Si, Au(Si)–F(i), q = +1, S = 1/2, approximate Cs symmetry by HSE06 => total spin population on the Au atoms 0.12 electrons, total spin population on the F atoms 0.01 electrons, total spin population on the Si atoms 0.87 electrons